Simulation summary

Cd6S5Te(100) surface in C2, no. 5, 6.3 Å thin film; Stillinger-Weber (force field); surface formation energy 0.87 J m-2